PBE run on cubic cobalt (Co) [No. 225] finished: total magnetic moment per atom = 1.61 μ_B/atom [observed: saturation moment per atom = 1.7 μB (close-packed cubic)]
PBEsol run on fct CoPt(110) surface, 9.4 Å thick film finished: total magnetic moment per atom = 1.17 μ_B/atom